At the RPA@r2SCAN level, Mo1 Pd5 (space group Cmmm) shows a formation energy of -0.08 eV/atom.